crystal; space group; functional; volume [Å³ per atom]
Ga3P2As; P3m1; PBEsol; 20.9